First-principles data

Formula & Symmetry & Case & Functional & Result \\
\hline
Ni2Se & Cmcm & - & DFT (LDA) & volume 14 Å³ per atom \\
Br4I2InMgTl & No. 5 & - & DFT (r2SCAN) & lowest optical phonon at the zone centre (negative if imaginary) 29.10 cm⁻¹; mean electronic relative permittivity 3.885; long-wavelength refractive index (mean over directions) 1.971 \\
Ca4ClF7 & No. 6 & - & DFT (r2SCAN) & volume 15 Å³ per atom \\
CuKSe & No. 63 & - & DFT (r2SCAN) & energy of formation -0.8 eV per atom \\
Al2V & No. 65 & with the lattice vectors of TiAl2 & HSE12s & calculated band gap 0.0 eV \\
AgBMgRh2 & No. 123 & - & SevenNet-l3i5 (machine-learned potential) & energy of formation -0.2 eV per atom \\
CuFTeZn & No. 129 & - & hybrid DFT (HSE06) & energy of formation -0.8 eV per atom \\
Al4Ni5Sc & No. 123 & - & optB88-vdW & density of states within about 0.2 eV of the Fermi level 0.509 states/eV per atom \\